Simulation summary

Q: What does HSE06 ΔSCF on r²SCAN+rVV10 geometries give for a C atom (bonded to 3 H and C) of intact adsorbed Si(nPr)(OMe)3 on dried amorphous SiO2, with strained, exposed Si and 1.4 free OH per nm² (coverage 0.69 per nm²) (remark: its lab check passed, but had no case like this; one small patch, and a learned potential made the glass; the surface is metastable, as it has a lower form)?
A: The EB(C 1s) (adsorbate-free surface E_vac = 0, calibrated to one experimental line) is 291.04 eV.

Task: estimate the LAK with a full core hole on r²SCAN geometries result for an O atom (neighbours Ga at 1.90 Å (which has 4 O), Ga at 2.00 Å (5 O), In at 2.11 Å (5 O), Zn at 2.25 Å (5 O)) in a-InGaZnO4 (quenched structure 3, no defects, broadening of 1 eV, energy axis shifted so the ZnO peak matches experiment) (remark: not checked against measurements; a learned potential made the glass).
Answer: O K-edge XANES peak height (absolute cross section, peak 1 of 2) 1.22 Mb and oxygen K-edge photoabsorption cross section at peak 2 of 2 0.83 Mb

Q: What does r²SCAN+rVV10 give for the reaction AsH3 → AsH2* + H* (with the H going to the surface's O) on amorphous HfO2 with 6.7 OH per nm² (1.19 nm² cell) (remark: one patch of a glass that a learned potential made; other bonds change too)?
A: The d_H-O (new bond, product state) is 1.00 Å and the d_As-Hf (new bond, product state) is 2.82 Å.

Q: What does one-shot HSE06 on r²SCAN+rVV10 orbitals and geometries give for an unsupported (110) nanosheet comprising 4 cationic layers of t-ZrO2 (P42/nmc) (indices based on a 3.6 × 3.6 × 5.2 Å unit cell, F substituted for 2 O per 26 Å² on each face, 2 F per O removed) (remark: not checked against measurements; the film left that phase as it relaxed, and what it became depends on the search; the k-mesh can miss a band edge)?
A: The VBM depth below the mean vacuum level of the two faces is 8.57 eV, the depth of the conduction band minimum below the vacuum level, averaged over both faces is 2.94 eV and the calculated band gap (counting any surface states) is 5.64 eV.

Q: What does rev-vdW-DF2 give for NH2 adsorbed on Mo(110) precovered with 2.3 (Cp) per nm² (1.75 nm² cell) (remark: this method missed its lab check on clean surfaces; the clean surface's cell may differ in width)?
A: The change in adsorption energy relative to the clean surface (positive = weaker binding) is 0.13 eV.

Q: What does optB88-vdW//rev-vdW-DF2 give for the decomposition of surface-bound CH3CNC to surface-bound CH2CNC and hydrogen adatom on Ru(0001) (remark: not checked against measurements)?
A: The ΔEr (each adsorbed species calculated separately) is -0.16 eV.

Task: estimate the ωB97M-V//PBE0-D3(BJ) result for the gas-phase reaction Ti(NHtBu)(NMe2)3 → Ti(NH2)(NMe2)3 + Me2C=CH2 (remark: not checked against measurements).
Answer: ΔH^‡(298 K), single step 286.0 kJ mol⁻¹, Gibbs free energy of activation at 298 K and 1 bar (one step) 287 kJ mol⁻¹, Gibbs free energy of activation at 500 K and 1 bar (one step) 288 kJ mol⁻¹ and Gibbs free energy of activation at 700 K and 1 bar (one step) 289 kJ mol⁻¹